DFT results

solid Tl(acac), molecular crystal, space group Iba2, 4 formula units per primitive cell; rev-vdW-DF2 (remark: this method missed its lab check on differences between like compounds; the molecule's bonding changes as it leaves the crystal; this functional's sublimation energies depend on the pseudopotentials); electronic energy change on sublimation (no vibrational terms) 102.7 kJ mol⁻¹; enthalpy change on sublimation at 298 K 97.7 kJ mol⁻¹; rigid-molecule static sublimation energy (in-crystal molecular geometry) 120.3 kJ mol⁻¹; negative of the monomer deformation energy in the crystal (−E_def) -17.7 kJ mol⁻¹
solid Fe(C9H14P)(C5H5) (C9H14P has SMILES CC(C)(C)[PH+]=C1C=CC=C1), molecular crystal, space group P212121, 4 formula units per primitive cell; r2SCAN-D4//rev-vdW-DF2 (remark: the same calculation in rev-vdW-DF2 missed its lab check on differences between like compounds); electronic energy change on sublimation (no vibrational terms) 96.4 kJ mol⁻¹; enthalpy change on sublimation at 298 K 91.3 kJ mol⁻¹; DFT-D4 dispersion term in the electronic sublimation energy 64.1 kJ mol⁻¹
solid Tb(thd)3(C7H10N2) (C7H10N2 has SMILES CN(C)c1ccncc1), molecular crystal, space group P21, 2 formula units per primitive cell; r2SCAN-D4//rev-vdW-DF2 (remark: the same calculation in rev-vdW-DF2 missed its lab check on differences between like compounds); electronic energy change on sublimation (no vibrational terms) 187.8 kJ mol⁻¹; sublimation enthalpy at 298 K from the static energy with a −2RT correction 182.8 kJ mol⁻¹; DFT-D4 dispersion term in the electronic sublimation energy 142.3 kJ mol⁻¹
solid Li4Na4(OtBu)8, molecular crystal, space group P21, 4 formula units per primitive cell; rev-vdW-DF2 (remark: this method missed its lab check on differences between like compounds; this functional's sublimation energies depend on the pseudopotentials); electronic energy change on sublimation (no vibrational terms) 155.8 kJ mol⁻¹; sublimation enthalpy at 298 K from the static energy with a −2RT correction 150.8 kJ mol⁻¹; rigid-molecule static sublimation energy (in-crystal molecular geometry) 165.0 kJ mol⁻¹; negative of the monomer deformation energy in the crystal (−E_def) -9.2 kJ mol⁻¹
solid Al2(tBu)4(C2H5N2)(NH2) (C2H5N2 has SMILES C=N[N-]C), molecular crystal, space group P21/c, 4 formula units per primitive cell; PBE0-D4//rev-vdW-DF2 (remark: the same calculation in rev-vdW-DF2 missed its lab check on differences between like compounds); electronic energy change on sublimation (no vibrational terms) 102.0 kJ mol⁻¹; sublimation enthalpy at 298 K from the static energy with a −2RT correction 97.1 kJ mol⁻¹; DFT-D4 dispersion term in the electronic sublimation energy 121.2 kJ mol⁻¹
solid Cr(py)(CO)3, molecular crystal, space group P21/c, 4 formula units per primitive cell; PBE0-D4//rev-vdW-DF2 (remark: the same calculation in rev-vdW-DF2 missed its lab check on differences between like compounds); electronic energy change on sublimation (no vibrational terms) 99.2 kJ mol⁻¹; enthalpy change on sublimation at 298 K 92.8 kJ mol⁻¹; DFT-D4 dispersion term in the electronic sublimation energy 83.7 kJ mol⁻¹
solid Mg(C14H29OSi2)2 (C14H29OSi2 has SMILES C[Si](C)(C)[CH-]C=C(CC1CCCO1)[Si](C)(C)C), molecular crystal, space group Pccn, 4 formula units per primitive cell; PBE0-D4//rev-vdW-DF2 (remark: the same calculation in rev-vdW-DF2 missed its lab check on differences between like compounds); electronic energy change on sublimation (no vibrational terms) 149.9 kJ mol⁻¹; sublimation enthalpy at 298 K from the static energy with a −2RT correction 145.0 kJ mol⁻¹; DFT-D4 dispersion term in the electronic sublimation energy 163.1 kJ mol⁻¹
transfer of Pt2(CO)2Cl4 from the crystal to the gas phase, molecular crystal, space group P42/m, 2 formula units per primitive cell; PBE0-D4//rev-vdW-DF2 (remark: the same calculation in rev-vdW-DF2 missed its lab check on differences between like compounds); electronic energy change on sublimation (no vibrational terms) 86.4 kJ mol⁻¹; enthalpy change on sublimation at 298 K 81.6 kJ mol⁻¹; DFT-D4 dispersion term in the electronic sublimation energy 124.9 kJ mol⁻¹